First-principles data

compound  symmetry  case  method  remark  result
Ti2TaW2N5  P3m1, No. 156  S at the N position (S_N) (next to 3 Ta and 3 Ti), substitution level 1/20  r2SCAN+SOC  -  density of states within about 0.4 eV of the Fermi energy 0.403 states/eV per atom
NiCuSn6(10-10) slab  R-3, No. 148  8.9 Å slab  HSE06  doubtful: it includes the strain energy of another functional's geometry  surface energy 0.44 J/m2